Computed values

[PBE0-D3(BJ)] gas-phase reaction La(NiPr2)3 → La(NiPr2)2 + NiPr2: d(La-N) to the leaving ligand in the reactant = 2.326 Å, total Wiberg-Mayer bond order to the leaving ligand = 0.83, relaxed force constant of the breaking bond = 155 N/m, Bader charge of the leaving ligand in the reactant = -0.68 e, D_e (frozen fragment geometries) = 369 kJ mol⁻¹
[CCSD(T)//ωB97X-D3(BJ)] the gas-phase dissociative electron attachment e⁻ + Hdmap → CH2NMe2 + CH3CHOH⁻, parent molecule: 1-dimethylamino-2-propanol (remark: not checked against measurements): 0 K thermochemical limit for the reaction = 3.69 eV
[DFT (r2SCAN)] diamond cubic Si (Fd-3m), Mo on Si's site, neutral, 2 unpaired electrons: Mo off-centering distance d_off = 0.00 Å
[scalar-relativistic MP2] two-atom system of uncharged In and Sb in free space, vs. E_cm, classical scattering on the repulsive part of V(r), lowest state found (remark: not checked against measurements): elastic momentum-transfer cross section Q_m at 100 eV = 5.42 Å²
[transition-state theory on r2SCAN+rVV10] amorphous HfO2 with 6.7 OH per nm², reaction nPrCOOH → C4H7O2* + H* (by O-H scission; nPrCOOH = butanoic acid), 1.19 nm² cell, gas at 10 Pa (remark: this method missed its lab check on sticking probabilities; no saddle was found; one patch of a glass that a learned potential made; other bonds change too; the product can fall back, so it assumes a further step that takes 1 s): log10 of net reaction events per site per second at 150 °C, disregarding competing reactions = 4.4, log10 of net reaction events per site per second at 250 °C, disregarding competing reactions = 1.8, log10 of net reaction events per site per second at 350 °C, disregarding competing reactions = -0.8, log10 of net reaction events per site per second at 450 °C, disregarding competing reactions = -2.7
[hybrid DFT (HSE06)] alpha-quartz SiO2 (P3221), B on Si's site next to Ga on Si's site, charge -1, spin 1/2, about C1 symmetry, nucleus: Ga with 4 O at 1.78 to 1.91 Å, part of the defect, 1.91 Å from the atom with the most spin: C_Q(⁶⁹Ga) = 29.9 MHz, asymmetry parameter of the electric-field-gradient (EFG) tensor = 0.31, Voronoi atomic spin population ρ = -0.004 electrons, N_s↑ − N_s↓ in the atom's PAW sphere = -0.005 electrons, local p-channel spin population (PAW-sphere projection) = -0.010 electrons, N_d↑ − N_d↓ in the atom's PAW sphere = 0.005 electrons
[RPBE-D3//r2SCAN+rVV10] atomic O adsorbed on β-Si3N4(0001) with 6.0 F and 6.0 NH per nm², areal density of adsorbates: 0.67 nm⁻² (remark: not checked against measurements; a bond of the surface opens): energy of adsorption, negative when adsorption is favorable = -2.34 eV, E_ad referenced to 0.5 O₂ = 0.55 eV
[DFT (PBEsol)] Hf₀.₅Zr₀.₅O₂, tetragonal, S.G. P42/nmc, 6.25% of cation sites occupied by Ti, lattice-matched to the polar phase's (111) plane under -2% biaxial strain, own minimum-energy orientation, cation disorder from a single Hf₁₅Zr₁₅Ti₂O₆₄ SQS (remark: the same calculation in r2SCAN+rVV10 missed its lab check; the tetragonal cell is distorted, and is tetragonal only on average): relative energy (polar Pca2_1 film = 0) = -1.3 meV per formula unit
[HSE06 on r2SCAN geometries] a-InGaZnO₄ (low density, 5.53 g/cc), Ga atom (bonded to 4 O; 3.54 Å from the defect) at an O vacancy holding one H (charge -1; as H on metal; the missing O was bonded to 1 In, 1 Ga and 2 Zn; nearest metals Zn at 1.9 Å, Ga at 1.9 Å, In at 2.3 Å, Zn at 2.4 Å and Ga at 3.5 Å) (remark: such values missed their lab check; a learned potential made the glass; it may ionize in a larger cell; metals trap two of the electrons, and in HSE06 such forms are almost never as stable as charge +1): gallium-71 quadrupolar coupling C_Q = -19.7 MHz
[DFT (r2SCAN)] O vacancy holding one H in amorphous In-Sn oxide (In:Sn = 9:1), defect charge -1, H bridging two In at 1.90 and 2.02 Å, H to nearest O 2.64 Å (remark: a learned potential made the glass; this method's wavenumbers just missed their lab check): ω_max of H (harmonic) = 1326 1/cm, net atomic charge of H from Bader analysis = -0.48 e
[ωB97M-V with measured sublimation enthalpies and rev-vdW-DF2's formation energy of the solid] reaction Ta((CH3)3CN)(N(CH3)2)3(g) + 3 SiH2Cl2(g) → TaSi2(s) + CH3C(CH2)CH3(g) + 2 CH3NCH2(g) + SiCl2(g) + 2 HCN(g) + 9/2 H2(g) + 4 HCl(g) (remark: this method missed its lab check): change in enthalpy on reaction, ΔH, at 298 K = 9.73 eV
[hybrid DFT (HSE06)] tetragonal strontium titanate, Cu at the Ti position, charge -2, spin 1/2, about C1 symmetry, nucleus: Cu with 6 O at 1.98 to 2.11 Å, part of the defect and with the most spin (remark: transition-metal guests' couplings missed their lab check; much of the isotropic part may be the PAW potential's error; some of the distortion may be the host's own; the orbital term is left out, and may be large): ⁶³Cu principal hyperfine coupling constant (smallest in magnitude) = 369 MHz, intermediate-magnitude principal value of the ⁶³Cu hyperfine tensor = -392 MHz, largest-magnitude principal value of the ⁶³Cu hyperfine tensor = -656 MHz, core spin-polarization contribution to A_iso(⁶³Cu) = -246 MHz
[DFT (r2SCAN)] wurtzite-type GaN with lithium substituted on 8.33% and tantalum on 8.33% of the cation sites, 0 GPa, Ga₄₀Li₄Ta₄N₄₈ quasirandom supercell, single configuration (remark: the same calculation in r2SCAN+rVV10 missed its lab check): high-frequency dielectric constant perpendicular to the c axis = 5.73, extraordinary component of the high-frequency dielectric tensor, E ∥ c = 6.04
[rev-vdW-DF2//r2SCAN+rVV10] BaF₂(s) (Fm-3m), etch reaction BaF2(s) + Hacac(g) → BaF(acac)(g) + HF(g) (remark: only r2SCAN+rVV10 has a lab check's verdict): net reaction energy per atom removed = 3.48 eV
[B2GP-PLYP-D3(BJ)//ωB97X-D3(BJ)] gaseous Si(CF3)3, name: tris(trifluoromethyl)silicon: adiabatic electron affinity (AEA) = 3.55 eV
[r2SCAN+rVV10//rev-vdW-DF2] Mo(N(CH3)2)4 adsorbed on Si-terminated hexagonal MoSi2(10-11) (remark: the same calculation in rev-vdW-DF2 missed its lab check on binding energies): adsorption Gibbs free energy ΔG_ads(T, p) at T = 200 °C and p = 10 Pa, harmonic approximation = -0.90 eV, adsorption Gibbs free energy ΔG_ads(T, p) at T = 300 °C and p = 10 Pa, harmonic approximation = -0.51 eV, adsorption Gibbs free energy ΔG_ads(T, p) at T = 400 °C and p = 10 Pa, harmonic approximation = -0.12 eV
[HSE06 ΔSCF on r2SCAN geometries] germanium, complex of a substitutional As dopant and an O interstitial, at the measured lattice, charge +1, atom: As with 4 Ge at 2.44 to 2.50 Å and 1 O at 2.85 Å, part of the defect (remark: such values missed their lab check; one k-point can split like atoms by about 0.3 eV): As 3d core-level binding energy shift relative to substitutional As on the Ge site in charge state +1 = -0.15 eV
[DFT (LDA)] oxygen-deficient Ca-doped rutile TiO₂ (2 Ti-site Ca and 2 O vacancies in 8 f.u.), lowest arrangement found, stress-free, space group Amm2 (remark: not checked against measurements; the rutile cell is probably only metastable; the rutile cell is partly reconstructed; its symmetry isn't settled): theoretical band gap E_g = 2.54 eV
[PBE0-D3(BJ)//ωB97X-D3(BJ)] gaseous RuO2F, name: fluorodioxoruthenium (remark: not checked against measurements): EA_vert = 2.73 eV, adiabatic electron affinity (AEA) = 3.00 eV, vertical detachment energy (VDE) of the anion = 3.20 eV
[RPBE at r2SCAN's lattice] sinoite (disilicon dinitride oxide), complex of P at the Si position and a H interstitial, charge 0, C1 symmetry, local vibrational mode: the 2nd highest of 4, a bend or wag of H across its bond to P: harmonic wavenumber = 1370 1/cm
[r2SCAN+rVV10] free-standing Hf₀.₅Zr₀.₅O₂ slab (parent phase: monoclinic P21/c, orientation: (1̄11), cation layers: 5), ordering: alternating Hf/Zr planes, surface substitution: O → 2 F, substitutions per face per cell: 4, cell area: 44 Å² (remark: the same calculation in HSE06 missed its lab check; the k-mesh can miss a band edge): ionization energy from the bulk VBM at the surface with the higher vacuum level = 9.92 eV, ionization energy from the bulk VBM at the surface with the lower vacuum level = 9.87 eV
[r2SCAN+rVV10] monoclinic P21/c ZrO₂ with 6.25% cation-site K doping and 4.69% of O sites vacant for charge compensation, 0 GPa, Zr₃₀K₂O₆₁ quasirandom supercell, single configuration: effective coordination number of potassium = 5.0, average bond length of K = 2.543 Å, effective coordination number of zirconium = 6.4, average bond length of Zr = 2.132 Å, effective coordination number of oxygen = 3.3, average bond length of O = 2.135 Å
[DFT (r2SCAN)] interstitial F in amorphous In-Ga-Zn oxide (In:Ga:Zn = 10:1:1), at a site where it rests at charge -1 as a fluoride ion, with F bonded to Zn at 2.10 Å, In at 2.17 Å, In at 2.35 Å, Fermi level at the conduction band minimum, against ½F2 (remark: a learned potential made the glass; not checked against measurements; one site in one model): defect formation energy, q = -1 = -2.93 eV
[ωB97M-V//r2SCAN+rVV10 with a CCSD(T) cluster correction] Si(001)-(2×1):H, reaction H* + H* → H2(g) (recombinative desorption) at the two atoms of one dimer (Si-H and C-H), surface supercell of 2.36 nm² (remark: not checked against measurements): reaction energy ΔE_r to the isolated products = 2.29 eV, reaction energy ΔE before by-product desorption, products adsorbed = 2.26 eV, desorption energy of the gaseous product = 0.03 eV
[RPBE//rev-vdW-DF2] N2H4 adsorbed on Rh(111) precovered with 1.3 acac per nm², 1.57 nm² cell, acac: acetylacetonate (remark: the same calculation in rev-vdW-DF2 missed its lab check on clean surfaces; the clean surface's cell may differ in width): ΔE_ads relative to the clean surface (positive = weaker adsorption) = -0.16 eV
[G0W0@r2SCAN + r2SCAN relaxation energies] B4C (Cm), interstitial Si (remark: a lower state may be missing; the guest may have taken a host atom's site; an unsure finite-size correction; the host's gap may be too narrow; not converged with the cell's size; not checked against measurements): E(2+/0) - E_VBM = 0.86 eV
[HSE06 on r2SCAN geometries] a-In-Ga-O (cation ratio In:Ga = 1:2), Ga atom (bonded to 4 O; 3.26 Å from the defect) at an O vacancy holding one H (charge -1; as H on metal; the missing O was bonded to 4 In; nearest metals In at 2.0 Å, In at 2.1 Å, In at 2.2 Å, In at 2.8 Å and Ga at 3.3 Å) (remark: such values missed their lab check; a learned potential made the glass; metals trap two of the electrons, and in HSE06 such forms are almost never as stable as charge +1): gallium-71 quadrupolar coupling C_Q = 7.7 MHz
[HSE06 on r2SCAN geometries] amorphous mixed oxide of indium, gallium and zinc in the atomic proportions 3:2:1, In atom (with a share of the trapped electrons; neighbours O at 2.03, 2.22, 2.24 and 2.27 Å; nearest metal Ga at 2.69 Å; 1.77 Å from the defect) at an O vacancy (charge 0; the missing O was bonded to 3 In and 1 Ga; nearest metals Ga at 1.4 Å, In at 1.8 Å, In at 2.3 Å, In at 2.9 Å and Ga at 3.7 Å) (remark: such values missed their lab check, which had only other elements; a learned potential made the glass; the structure isn't a minimum in HSE06; the sign means little, as η is near 1): ¹¹⁵In NQCC (C_Q) = 179 MHz, EFG tensor asymmetry = 0.89
[transition-state theory on rev-vdW-DF2//r2SCAN+rVV10] bare Cu(111) slab, reaction Ta(NMe2)5 → C10H29N5Ta* + H* (by C-H scission; Ta(NMe2)5 = pentakis(dimethylamido)tantalum) at a full inhibitor layer of butanethiol (bound by BuSH → C4H9S* + ½ H2; 6.1 per nm²), less one molecule per cell,, at a gas pressure of 10 Pa, in a 1.48 nm² simulation cell (remark: not checked against measurements; a surface atom is drawn up, over an unknown barrier; from a constrained structure, not a true saddle; with estimated vibrations): decadic logarithm of the rate coefficient in s⁻¹ for reaction out of the adsorbed state at 250 °C = -17.1
[r2SCAN-D4//ωB97X-D3(BJ)] gas-phase reaction e + Mg(NH₂) → Mg⁺ + NH₂ + 2e (remark: not checked against measurements): 0 K thermochemical limit for the reaction = 9.43 eV
[HSE06-D3(BJ)//r2SCAN+rVV10] amorphous TiO₂ with 4.1 OH/nm², H2 adsorbed on a full inhibitor layer of acetylacetone (enol) (bound by Hacac + OH* → C5H7O2* + H2O; 2.0 per nm²), supercell area of 1.46 nm² (remark: r2SCAN+rVV10 missed its lab check on layers' densities and losses; one patch of a glass that a learned potential made): molecular adsorption energy (negative if bound) = -0.15 eV
[r2SCAN with a full core hole] amorphous mixed oxide of indium, gallium and zinc in the atomic proportions 5:1:3, O atom (neighbours Zn at 2.01 Å (which has 4 O), In at 2.17 Å (6 O), Zn at 2.34 Å (5 O), In at 2.43 Å (6 O), In at 2.48 Å (6 O)), defect-free, quenched sample 2, rearranged to a lower-energy structure, broadened by 1 eV, energy axis aligned to the experimental ZnO peak (remark: such values missed their lab check; a learned potential made the glass): oxygen K-edge photoabsorption onset (defined by σ reaching 0.25 Mb) = 531.34 eV, O K-edge XAS intensity-weighted average energy (IWAE, 528–548 eV) = 537.97 eV, energy position of peak 1 of 3 in the O K-edge X-ray absorption near-edge structure = 533.1 eV, O K-edge absorption peak energy (2nd of 3 peaks) = 537.4 eV, O K-edge XAS peak energy E_peak (3rd of 3) = 543.8 eV